Task: estimate the DFT-HSE06 result for Pb2GeS2Se [I4/mmm] (on the lattice of Pb2SnS2Se).
Answer: calculated smallest direct gap 1.053 eV